Simulation summary

At the MACE-MPA-0 (machine-learned potential) level, the (001) surface of Pd2Ni [I4/mmm] (10.9 Å film) shows a surface formation energy of 1.50 J/m^2.

At the HSE level, Ti7Mn2 [C2/m, no. 12] shows a calculated band gap of 0.00 eV.

At the WC level, the (010) surface of Cd2ZnTe3 [Cc] (13.5 Å film) (remark: doubtful: it includes the strain energy of another functional's geometry) shows a surface formation energy of 0.31 J/m^2.

According to N12, the (100) surface of RbTl2F7 [Cmmm] (6.9 Å film) has an ionization energy of 8.65 eV.

At the GGA-PBEsol level, Pb substituting for Si (PbSi) in SrAgCuSi2 [I-4m2, no. 119] (substituted fraction x = 1/10) shows a density of states within about 0.4 eV of the Fermi energy of 0.328 states/eV per atom.

According to HSE, a film, in (100) orientation, of Sc3PdO (thickness ≈ 9 Å, indices referred to the ordered cell, Bi substituted for the outermost Sc) has a calculated band gap of 0.00 eV.

At the HSE level, a neutral O-site vacancy (v_O) (site 5 of 5) in V2O5 [Cc, no. 9] (28-site supercell, μ_V at the V-rich limit) (remark: doubtful: it includes the strain energy of another functional's geometry) shows a ΔEf of -2.31 eV.

At the GGA-PBEsol level, ordered Mg0.25Zn0.75La [Pmmm, no. 47] shows a density of states within about 0.4 eV of the Fermi energy of 0.956 states/eV per atom.

According to GGA-PBEsol, the (110) surface of SnPtGe [F-43m] (4.4 Å film) has a density of states within about 0.2 eV of the Fermi energy of 0.500 states/eV per atom.

At the HSE level, Cr substituting for W (CrW) in 2H-WTe2 [P63/mmc, no. 194] (substituted fraction x = 1/8) shows a calculated widest DOS gap near the Fermi level EF of 0.933 eV and a calculated HOMO-LUMO energy gap ΔEHL of 0.933 eV. In experiments on WTe2 (1T', 6-layer polytype), the band gap is 0.06 eV (quantum spin Hall monolayer on bilayer graphene/6H-SiC, scanning tunneling spectroscopy).

At the r²SCAN level, Sc2Co3CuAu3 [Cm] shows a density of states within about 0.4 eV of the Fermi energy of 0.547 states/eV per atom, a spin polarisation near the Fermi level of -27.30 % and a highest spin magnetic moment among all atomic sites of 1.722 μ_B.

According to HSE, Sn substituting for Bi (SnBi) in Sc4ZrNi2Bi [Fmmm, no. 69] (substituted fraction x = 1/4) has a density of states within about 0.4 eV of the Fermi energy of 0.650 states/eV per atom.

According to r2SCAN+D4, the (001) surface of Ca4O3F2 [C2/m] (14.3 Å film) has a surface formation energy of 0.49 J/m^2.

According to HSE, Au substituting for Cd in Cd2HgS2Te [I-4m2] (1 in 10) has a calculated widest DOS gap near the Fermi level EF of 0.425 eV, a calculated HOMO-LUMO energy gap ΔEHL of 0.425 eV, a net spin magnetisation per cell of 1 μ_B and a highest spin magnetic moment among all atomic sites of 0.198 μ_B.

At the SOGGA level, Hg substituting for Tl (HgTl) in Y3Tl [R-3m, no. 166] (biaxial ε∥ = +0.75% on (111), doping level 1/9) shows a substitutional energy of 0.08 eV.

According to r²SCAN, HfW3Mo4N8 [Pm, no. 6] has an a-axis lattice constant of 5.033 Å, a length of lattice vector b of 2.873 Å and a unit-cell edge length c of 11.39 Å.

According to r²SCAN, the (11-20) face of Hf3ZrN3 [R3m, no. 160] (6.4 Å thick layer) has an average nearest-neighbour interatomic distance of 2.112 Å, a vertical distance between the film's topmost and bottommost nuclei of 4.811 Å and a closest atom–atom distance of 2.020 Å.

At the r2SCAN+rVV10 level, the (10-10) face of AgMnSe2 [P-3m1, no. 164] (6.5 Å thick layer) shows a total magnetic moment per atom of 1.00 Bohr magnetons per atom.

At the r2SCAN+rVV10 level, Ca2MnBiO6 [C2/m, no. 12] (remark: not the ground state) shows a calculated band gap of 0.00 eV.

At the mBEEF level, Hf3TaS2Te5Se [Pm] shows a density of states within about 0.4 eV of the Fermi energy of 0.373 states/eV per atom.

According to GGA-PBEsol, Li substituting for Mg in MgLaNi2P2 [P-3m1] (1 in 4) has a density of states within about 0.4 eV of the Fermi energy of 0.484 states/eV per atom.

At the HSE level, a neutral Nb-site vacancy (VNb) in NbNi5 [F-43m, no. 216] (calculated in a cell of 24 atoms) shows a density of states within about 0.4 eV of the Fermi energy of 0.599 states/eV per atom.

At the PET-OMAD-S (machine-learned potential) level, CaNb2Ir2 [I4/mmm, no. 139] shows a polycrystalline shear modulus in the Voigt-Reuss-Hill approximation of 52.82 GPa, a Hill Young's modulus EH of 142.0 GPa, a ν_VRH of 0.344, a longitudinal wave speed cL in a polycrystal of 4.711 km/s, a polycrystalline shear wave velocity of 2.295 km/s and a Debye characteristic temperature from elastic data of 281.8 K.

According to HSEsol+SOC, CdGeO3 perovskite has a calculated minimum direct band gap of 2.912 eV.

According to HSE, the (010) face of MgPb3S3Se [Cm, no. 8] (10.2 Å thick layer) has a surface formation energy of 0.39 J/m^2.

At the HSE level, the (11-20) face of In4AlN3P2 [R3m, no. 160] (5.5 Å thick layer) shows an ionization energy of 5.41 eV.

According to LDA, Sb substituting for Bi (SbBi) (site 1 of 2) in La8SnBi4Te3 [R-3m, no. 166] (substituted fraction x = 1/8) has a density of states within about 0.4 eV of the Fermi energy of 0.327 states/eV per atom.

According to HSE, the (11-20) face of KZnSb [P-6m2, no. 187] (11.2 Å thick layer) has a calculated minimum direct band gap of 1.230 eV.

At the SG4 level, Sc substituting for Ti (site 4 of 5) in Nb3Ti5C8 [R3m] (20% Sc) shows a density of states within about 0.4 eV of the Fermi energy of 0.267 states/eV per atom.

At the GGA-PBEsol level, a neutral S-site vacancy (VS) (site 5 of 5) in Hf3ZrS5Se3 [P3m1, no. 156] (calculated in a cell of 36 atoms) shows a net spin magnetisation per cell of 0.000 μ_B and a highest spin magnetic moment among all atomic sites of 0.000 μ_B.

At the HSE level, InPd4Sb3 [Imm2, no. 44] shows a calculated band gap of 0.00 eV.

According to PBEsol0, Mg7ReP4N12 [P1] (far pair) has a calculated widest DOS gap near the Fermi level EF of 2.597 eV, a calculated HOMO-LUMO energy gap ΔEHL of 2.597 eV, a net spin magnetisation per cell of 6 μ_B and a highest spin magnetic moment among all atomic sites of 1.570 μ_B.